Computed values

Task: estimate the HSE06 result for monoclinic MgCa2N2 in C2/m (+0.5% (001) biaxial strain).
Answer: longest distance from Ca to its first shell of neighbours 3.041 Å and strain normal to the (001) plane -0.258 %